Computed values

| crystal | case | method | nearest-neighbor Re-O distance (charge state -1) [angstrom] | off-centre displacement of the Re atom at charge -1 [angstrom] | nearest-neighbor Re-O distance (charge state -4) [angstrom] | off-centre displacement of the Re atom at charge -4 [angstrom] |
|---|---|---|---|---|---|---|
| ferroelectric LiNbO3 | rhenium atom occupying a niobium lattice site | HSE06 | 1.98 | 0.14 | 1.97 | 0.17 |